Relaxed structures from a DFT study of the Zn vacancy at the Se core of the 30° Shockley partial in ZnSe (F-43m)

They can include metastable forms and reference structures, such as a clean host or a free molecule. Learned potentials proposed many of the starting structures, and made any amorphous part.

The defect in the dipole's cell (Se288Zn287, charge +2), relaxed in r2SCAN:
575
Lattice="21.4935 -19.6491 0.9503 20.2659 19.6491 -1.1305 0 0 16.0278" pbc="T T T"
Zn 13.335 10.18 -0.458
Zn 27.231 10.251 -0.507
Se 27.237 12.691 -0.457
Se 22.652 6.13 -0.355
Zn 17.962 6.893 -0.362
Zn 24.942 6.97 -0.411
Se 17.978 9.361 -0.388
Se 24.932 9.415 -0.423
Zn 20.289 10.194 -0.378
Se 13.364 12.655 -0.445
Se 20.319 12.654 -0.351
Zn 15.694 13.456 -0.366
Zn 22.628 13.491 -0.377
Zn 22.703 3.682 -0.276
Se 22.686 15.947 -0.305
Zn 18.085 16.753 -0.262
Se 25.248 -0.417 -0.067
Zn 20.589 0.4 -0.093
Zn 27.492 0.469 -0.093
Se 23.126 -3.679 0.106
Zn 18.447 -2.859 0.108
Zn 25.432 -2.874 0.12
Se 16.162 -3.698 0.193
Se 30.214 -3.619 0.225
Zn 16.234 -6.125 0.267
Zn 30.194 -6.121 0.309
Se 13.928 -6.973 0.379
Zn 9.284 -6.164 0.583
Zn 11.587 -2.892 0.646
Zn 32.566 -2.915 0.572
Se 9.288 -3.723 0.685
Se 37.245 -3.726 0.663
Zn 4.728 -2.854 0.772
Se 39.711 -0.434 0.816
Se 4.861 -0.396 0.861
Se 32.779 -0.418 0.861
Zn 2.563 0.434 0.938
Zn 37.426 0.406 0.865
Zn 9.376 0.419 0.952
Se 37.586 2.854 1.067
Zn 5.084 3.709 1.128
Se 9.758 2.845 1.204
Zn 33.083 3.794 1.209
Se 33.062 6.212 1.284
Zn 7.495 6.949 1.284
Se 11.588 -0.502 1.369
Zn 30.751 0.671 1.403
Zn 12.2 3.55 1.393
Se 30.754 3.038 1.454
Se 12.15 6.047 1.483
Zn 28.398 7.019 1.467
Se 28.396 9.447 1.485
Se 19.164 6.105 1.646
Se 26.118 6.157 1.59
Zn 14.476 6.873 1.565
Zn 21.465 6.932 1.644
Se 14.492 9.351 1.551
Se 21.457 9.386 1.624
Zn 16.812 10.172 1.61
Zn 23.76 10.218 1.586
Se 16.847 12.639 1.636
Se 23.772 12.668 1.62
Zn 26.075 13.496 1.556
Se 16.911 2.809 1.662
Se 23.883 2.857 1.737
Zn 19.196 3.647 1.715
Zn 26.146 3.72 1.66
Zn 19.166 13.468 1.657
Se 19.23 15.929 1.732
Zn 21.55 16.777 1.713
Se 14.93 -0.498 1.92
Se 21.768 -0.418 1.937
Se 28.715 -0.403 1.933
Zn 17.143 0.349 1.937
Zn 24.048 0.414 1.914
Se 24.244 -16.765 2.082
Zn 19.639 -15.951 2.136
Se 19.625 -3.683 2.124
Se 26.647 -3.664 2.141
Zn 21.925 -2.866 2.092
Se 19.702 -13.503 2.216
Se 26.649 -13.486 2.173
Zn 22.019 -12.67 2.18
Se 22.045 -10.217 2.213
Zn 24.362 -9.398 2.21
Se 24.36 -6.939 2.189
Zn 19.693 -6.129 2.203
Zn 26.677 -6.135 2.221
Zn 28.97 -2.89 2.185
Zn 15.119 -12.639 2.313
Se 29.013 -10.228 2.265
Zn 17.415 -9.395 2.274
Se 17.384 -6.952 2.274
Se 31.36 -6.949 2.332
Zn 15.113 -2.838 2.263
Se 15.096 -10.203 2.369
Zn 31.343 -9.435 2.369
Zn 12.785 -6.279 2.426
Zn 10.447 -9.418 2.506
Zn 33.698 -6.183 2.504
Se 12.85 -3.869 2.46
Se 10.444 -6.986 2.563
Se 33.745 -3.702 2.578
Zn 8.126 -2.887 2.686
Zn 36.098 -2.909 2.67
Se 5.829 -3.706 2.769
Se 8.104 -0.43 2.843
Zn 40.886 0.411 2.824
Se 36.246 -0.441 2.853
Zn 5.871 0.477 2.926
Zn 34.001 0.458 2.887
Se 1.427 -0.412 2.952
Se 6.221 2.9 3.146
Zn 36.477 3.708 3.081
Se 34.152 2.886 3.19
Zn 8.591 3.678 3.184
Se 8.642 6.132 3.307
Zn 31.905 7.015 3.308
Se 11.006 9.371 3.438
Se 13.413 2.771 3.53
Zn 29.55 3.823 3.474
Se 29.583 6.234 3.457
Zn 10.995 6.888 3.46
Zn 13.334 10.171 3.546
Zn 27.226 10.243 3.502
Se 27.229 12.684 3.546
Zn 15.725 3.62 3.63
Se 15.668 6.084 3.592
Zn 17.983 6.906 3.64
Zn 24.938 6.966 3.597
Se 17.98 9.368 3.619
Se 24.928 9.41 3.584
Zn 20.291 10.195 3.629
Se 13.363 12.647 3.562
Zn 15.693 13.452 3.639
Zn 22.625 13.489 3.633
Se 20.41 2.845 3.74
Se 27.329 2.892 3.667
Zn 22.698 3.678 3.729
Se 22.646 6.127 3.652
Se 20.316 12.654 3.657
Se 22.679 15.944 3.71
Zn 18.084 16.752 3.742
Se 11.581 -0.617 3.777
Se 25.249 -0.419 3.93
Zn 13.912 0.369 3.875
Zn 20.602 0.403 3.939
Zn 27.492 0.468 3.908
Se 18.323 -0.431 3.983
Se 20.773 -16.785 4.128
Zn 23.095 -15.942 4.095
Se 23.126 -3.681 4.102
Zn 18.481 -2.868 4.14
Zn 25.432 -2.875 4.123
Se 23.169 -13.49 4.176
Zn 18.563 -12.673 4.227
Zn 25.494 -12.67 4.181
Se 25.527 -10.209 4.214
Zn 20.884 -9.403 4.218
Se 20.868 -6.952 4.2
Se 27.866 -6.927 4.236
Zn 23.178 -6.136 4.184
Se 30.213 -3.62 4.232
Se 16.245 -13.499 4.297
Se 18.57 -10.227 4.266
Zn 27.852 -9.401 4.258
Zn 16.237 -6.163 4.299
Zn 30.193 -6.122 4.316
Se 16.197 -3.727 4.271
Zn 13.946 -9.417 4.403
Zn 11.602 -3.055 4.364
Se 11.622 -10.205 4.495
Se 13.925 -6.98 4.459
Zn 9.276 -6.183 4.577
Se 9.281 -3.737 4.65
Zn 32.566 -2.915 4.579
Se 37.245 -3.73 4.669
Zn 9.42 0.44 4.704
Zn 4.72 -2.862 4.793
Se 39.711 -0.434 4.814
Se 4.838 -0.405 4.948
Se 32.779 -0.419 4.87
Zn 37.426 0.409 4.867
Zn 2.547 0.434 4.99
Se 37.584 2.858 5.073
Se 9.801 2.818 5.191
Zn 5.07 3.713 5.155
Zn 33.081 3.787 5.217
Se 33.062 6.204 5.292
Zn 7.482 6.963 5.3
Zn 30.748 0.667 5.411
Se 30.752 3.033 5.461
Zn 12.194 3.555 5.463
Se 12.158 6.036 5.49
Zn 28.404 7.026 5.473
Se 28.406 9.457 5.492
Se 26.123 6.162 5.595
Zn 14.485 6.872 5.582
Se 14.491 9.346 5.56
Se 21.459 9.389 5.631
Zn 16.812 10.17 5.618
Zn 23.763 10.224 5.594
Se 16.843 12.636 5.644
Se 23.784 12.678 5.627
Zn 26.089 13.512 5.563
Se 16.912 2.823 5.694
Se 23.889 2.86 5.74
Zn 19.225 3.646 5.731
Zn 26.152 3.724 5.665
Se 19.163 6.103 5.656
Zn 21.468 6.934 5.653
Zn 19.161 13.465 5.665
Se 19.22 15.925 5.739
Zn 21.536 16.769 5.723
Se 21.806 -0.425 5.939
Se 28.71 -0.404 5.938
Zn 17.105 0.383 5.947
Zn 24.078 0.419 5.919
Se 24.235 -16.765 6.099
Zn 19.638 -15.95 6.139
Se 19.66 -3.7 6.137
Se 26.644 -3.665 6.147
Zn 21.955 -2.873 6.102
Se 14.768 -0.441 6.07
Se 19.699 -13.5 6.222
Se 26.642 -13.484 6.191
Zn 22.018 -12.67 6.184
Se 22.041 -10.216 6.22
Zn 24.359 -9.398 6.214
Se 24.357 -6.938 6.194
Zn 19.712 -6.146 6.21
Zn 26.675 -6.136 6.227
Zn 15.016 -2.879 6.236
Zn 28.967 -2.889 6.191
Zn 15.124 -12.669 6.32
Se 29.01 -10.22 6.273
Zn 17.429 -9.418 6.285
Se 17.408 -6.978 6.287
Se 31.361 -6.949 6.338
Se 15.115 -10.237 6.377
Zn 31.342 -9.435 6.373
Zn 12.742 -6.116 6.447
Zn 10.459 -9.4 6.513
Zn 33.699 -6.184 6.509
Se 12.68 -3.636 6.482
Se 10.444 -6.958 6.571
Se 33.747 -3.702 6.584
Zn 8.196 -2.881 6.69
Zn 36.101 -2.909 6.676
Se 5.878 -3.683 6.774
Se 8.431 -0.419 6.806
Zn 40.857 0.415 6.834
Se 36.251 -0.441 6.859
Zn 6.086 0.43 6.91
Zn 34.004 0.458 6.895
Se 1.387 -0.421 6.968
Se 6.259 2.876 7.143
Zn 36.478 3.708 7.093
Se 34.153 2.886 7.199
Zn 8.608 3.671 7.189
Se 8.649 6.128 7.302
Zn 31.905 7.016 7.313
Se 11.006 9.373 7.441
Zn 29.55 3.825 7.48
Se 29.583 6.236 7.463
Zn 10.995 6.893 7.469
Zn 27.228 10.243 7.506
Se 13.373 2.764 7.591
Se 15.662 6.073 7.609
Zn 24.944 6.968 7.602
Se 17.979 9.364 7.626
Se 24.93 9.412 7.59
Zn 13.334 10.175 7.553
Zn 20.292 10.195 7.636
Se 13.362 12.65 7.568
Se 27.229 12.684 7.556
Zn 15.693 13.454 7.647
Zn 22.628 13.49 7.638
Se 20.426 2.847 7.749
Se 27.329 2.893 7.675
Zn 15.724 3.613 7.68
Zn 22.714 3.682 7.735
Se 22.652 6.13 7.658
Zn 17.983 6.902 7.652
Se 20.318 12.654 7.663
Se 22.684 15.946 7.711
Zn 18.084 16.752 7.753
Se 18.346 -0.436 7.931
Se 25.252 -0.418 7.945
Zn 20.629 0.404 7.916
Zn 27.496 0.469 7.92
Se 20.766 -16.783 8.136
Zn 23.085 -15.939 8.106
Se 23.133 -3.681 8.12
Zn 18.487 -2.88 8.126
Zn 25.438 -2.874 8.134
Se 23.164 -13.487 8.184
Zn 18.564 -12.676 8.239
Zn 25.485 -12.66 8.191
Se 25.524 -10.202 8.221
Zn 20.886 -9.405 8.23
Se 20.872 -6.954 8.218
Se 27.866 -6.923 8.242
Zn 23.182 -6.138 8.196
Se 16.19 -3.72 8.217
Se 30.213 -3.618 8.237
Zn 13.802 0.425 8.162
Se 16.245 -13.498 8.316
Se 18.572 -10.23 8.286
Zn 27.85 -9.396 8.268
Zn 16.245 -6.165 8.288
Zn 30.192 -6.119 8.32
Zn 13.949 -9.425 8.379
Se 13.933 -6.987 8.398
Se 11.623 -10.203 8.5
Zn 9.277 -6.191 8.596
Zn 11.579 -3.039 8.609
Zn 32.566 -2.915 8.585
Se 9.266 -3.743 8.693
Se 37.244 -3.729 8.677
Zn 4.725 -2.854 8.789
Se 39.71 -0.435 8.832
Se 4.863 -0.396 8.883
Se 32.779 -0.418 8.875
Zn 37.425 0.405 8.88
Zn 9.32 0.479 8.926
Zn 2.562 0.434 8.957
Se 37.586 2.853 9.082
Zn 5.081 3.711 9.146
Se 9.773 2.865 9.222
Zn 33.083 3.795 9.224
Se 11.544 -0.583 9.252
Se 33.063 6.214 9.3
Zn 7.486 6.957 9.303
Zn 30.751 0.673 9.418
Se 30.754 3.039 9.468
Se 12.153 6.057 9.499
Zn 28.401 7.021 9.481
Se 28.398 9.451 9.5
Zn 12.185 3.581 9.558
Se 26.121 6.16 9.603
Zn 14.484 6.884 9.602
Se 14.493 9.356 9.566
Se 21.463 9.394 9.638
Zn 16.815 10.175 9.627
Zn 23.767 10.223 9.602
Se 23.777 12.673 9.634
Zn 26.08 13.5 9.573
Se 16.95 2.84 9.707
Zn 19.253 3.67 9.742
Zn 26.151 3.723 9.674
Se 19.175 6.12 9.664
Zn 21.48 6.942 9.661
Se 16.848 12.642 9.65
Zn 19.168 13.47 9.672
Se 19.232 15.931 9.746
Zn 21.551 16.778 9.729
Se 23.888 2.86 9.751
Se 28.715 -0.401 9.948
Zn 24.061 0.417 9.928
Se 15.04 -0.476 10.035
Se 21.781 -0.417 9.951
Zn 17.294 0.414 9.954
Se 24.243 -16.765 10.097
Se 19.64 -3.688 10.144
Zn 21.941 -2.866 10.108
Zn 19.638 -15.952 10.151
Se 19.702 -13.504 10.232
Se 26.645 -13.484 10.188
Zn 22.019 -12.67 10.196
Se 22.045 -10.218 10.23
Zn 24.362 -9.398 10.226
Se 24.362 -6.938 10.205
Zn 19.701 -6.136 10.219
Zn 26.678 -6.134 10.236
Se 26.648 -3.663 10.157
Zn 15.096 -2.925 10.25
Zn 28.971 -2.888 10.199
Zn 15.119 -12.639 10.33
Se 29.01 -10.223 10.277
Zn 17.417 -9.399 10.294
Se 17.39 -6.955 10.299
Se 31.359 -6.944 10.342
Se 15.097 -10.201 10.391
Zn 31.34 -9.428 10.376
Zn 10.45 -9.418 10.522
Zn 12.795 -6.3 10.45
Zn 33.698 -6.182 10.517
Se 12.838 -3.874 10.473
Se 10.448 -6.982 10.579
Se 33.745 -3.701 10.591
Zn 8.133 -2.886 10.711
Zn 36.098 -2.909 10.684
Se 5.837 -3.7 10.783
Se 8.145 -0.42 10.848
Zn 40.888 0.411 10.839
Se 36.245 -0.441 10.867
Zn 5.893 0.476 10.939
Zn 34 0.459 10.901
Se 1.429 -0.411 10.97
Zn 36.477 3.709 11.096
Se 6.23 2.901 11.156
Se 34.152 2.887 11.205
Zn 8.596 3.686 11.23
Se 8.642 6.141 11.317
Zn 31.907 7.022 11.324
Se 11.004 9.392 11.444
Zn 29.552 3.828 11.489
Se 29.586 6.239 11.472
Zn 10.988 6.916 11.478
Zn 27.234 10.255 11.517
Se 13.43 2.795 11.581
Se 15.677 6.102 11.615
Zn 24.946 6.974 11.612
Se 17.986 9.378 11.634
Se 24.936 9.419 11.599
Zn 13.336 10.18 11.563
Zn 20.298 10.202 11.645
Se 13.364 12.655 11.574
Se 27.242 12.697 11.561
Zn 22.631 13.493 11.649
Se 11.657 -0.572 11.68
Se 27.331 2.896 11.682
Zn 15.744 3.642 11.697
Zn 22.712 3.687 11.748
Se 22.655 6.135 11.668
Zn 17.992 6.917 11.664
Se 20.322 12.66 11.672
Zn 15.695 13.456 11.654
Se 22.687 15.948 11.724
Se 20.426 2.854 11.767
Zn 18.085 16.754 11.756
Se 25.25 -0.416 11.948
Zn 27.494 0.471 11.925
Se 18.344 -0.419 12.005
Zn 13.965 0.4 12.037
Zn 20.623 0.411 11.956
Se 20.774 -16.785 12.142
Zn 23.095 -15.942 12.111
Se 23.129 -3.679 12.122
Zn 18.48 -2.862 12.148
Zn 25.434 -2.872 12.14
Se 23.17 -13.49 12.192
Zn 18.564 -12.672 12.243
Zn 25.494 -12.669 12.199
Se 25.528 -10.208 12.23
Zn 20.886 -9.402 12.234
Se 20.871 -6.951 12.219
Zn 23.181 -6.134 12.2
Se 30.213 -3.619 12.246
Se 16.246 -13.498 12.313
Se 18.572 -10.226 12.284
Zn 27.853 -9.399 12.275
Se 27.867 -6.925 12.251
Zn 16.234 -6.136 12.315
Zn 30.194 -6.12 12.329
Se 16.188 -3.696 12.28
Zn 13.947 -9.399 12.425
Zn 11.63 -3.005 12.402
Se 11.626 -10.196 12.512
Se 13.925 -6.96 12.491
Zn 9.289 -6.162 12.597
Zn 32.566 -2.914 12.593
Se 9.306 -3.711 12.663
Se 37.246 -3.727 12.683
Zn 9.427 0.493 12.721
Zn 4.729 -2.858 12.812
Se 39.711 -0.433 12.828
Se 32.778 -0.417 12.883
Zn 37.426 0.409 12.881
Se 4.857 -0.402 12.96
Zn 2.562 0.434 13.002
Se 37.585 2.858 13.087
Se 9.839 2.847 13.197
Zn 5.076 3.711 13.17
Zn 33.081 3.79 13.231
Se 33.063 6.208 13.307
Zn 7.488 6.963 13.322
Zn 30.748 0.669 13.426
Se 30.752 3.036 13.476
Se 12.155 6.09 13.486
Zn 28.407 7.035 13.488
Se 28.411 9.466 13.507
Zn 12.283 3.617 13.603
Se 26.127 6.167 13.611
Zn 14.487 6.89 13.615
Se 14.496 9.364 13.574
Se 21.465 9.395 13.646
Zn 16.816 10.178 13.636
Zn 23.769 10.23 13.609
Se 23.792 12.684 13.641
Zn 26.098 13.521 13.58
Se 16.918 2.834 13.72
Zn 26.154 3.729 13.681
Se 19.169 6.112 13.673
Zn 21.471 6.941 13.669
Se 16.847 12.644 13.658
Zn 19.165 13.469 13.68
Zn 21.539 16.771 13.736
Se 23.893 2.863 13.759
Zn 19.213 3.654 13.755
Se 19.223 15.928 13.753
Zn 24.074 0.421 13.937
Se 21.802 -0.42 13.963
Se 28.71 -0.403 13.954
Zn 17.027 0.366 13.954
Se 24.239 -16.765 14.111
Zn 21.943 -2.868 14.116
Zn 19.639 -15.949 14.154
Se 19.701 -13.5 14.237
Se 26.647 -13.484 14.204
Zn 22.019 -12.668 14.2
Se 22.043 -10.215 14.235
Zn 24.361 -9.397 14.23
Se 24.358 -6.937 14.211
Zn 19.706 -6.134 14.224
Zn 26.676 -6.135 14.243
Se 19.649 -3.69 14.152
Se 26.644 -3.664 14.164
Zn 28.968 -2.889 14.206
Zn 15.016 -2.728 14.241
Se 14.742 -0.345 14.162
Zn 15.125 -12.662 14.334
Se 29.012 -10.219 14.288
Zn 17.428 -9.404 14.298
Se 17.403 -6.964 14.299
Se 15.116 -10.231 14.392
Zn 31.343 -9.429 14.391
Se 31.361 -6.944 14.352
Zn 10.464 -9.381 14.529
Zn 33.7 -6.18 14.525
Zn 12.739 -6.043 14.476
Se 12.684 -3.57 14.522
Se 10.453 -6.938 14.588
Se 33.748 -3.7 14.598
Zn 8.216 -2.862 14.714
Zn 36.101 -2.907 14.69
Se 5.894 -3.675 14.789
Se 8.458 -0.406 14.819
Zn 40.861 0.416 14.846
Se 36.251 -0.439 14.872
Zn 6.112 0.431 14.927
Zn 34.004 0.458 14.908
Se 1.39 -0.419 14.976
Zn 36.479 3.709 15.106
Se 6.263 2.877 15.153
Se 34.154 2.887 15.212
Zn 8.622 3.654 15.202
Se 8.658 6.122 15.315
Zn 31.905 7.021 15.326
Se 13.33 2.646 15.538
Zn 29.55 3.826 15.495
Se 29.584 6.237 15.477
Zn 11.004 6.9 15.488
Se 11.007 9.383 15.457
Se 15.656 6.053 15.617
Se 27.329 2.894 15.69
Zn 15.573 3.553 15.67
Se 20.42 2.848 15.766
Se 18.317 -0.425 15.948
Se 20.768 -16.782 16.149
Zn 23.089 -15.939 16.118
Se 23.167 -13.487 16.198
Zn 25.49 -12.662 16.205
Se 25.527 -10.203 16.236
Zn 20.885 -9.399 16.243
Se 20.867 -6.949 16.231
Zn 23.178 -6.135 16.21
Se 16.246 -13.498 16.328
Zn 18.564 -12.672 16.252
Se 18.572 -10.225 16.297
Zn 27.853 -9.398 16.284
Se 27.867 -6.924 16.258
Zn 13.946 -9.408 16.389
Se 11.624 -10.199 16.512
